Ta2Zr4BeBr12 (P-1)
functional: r2SCAN+rVV10
V/N: 26 Å³/atom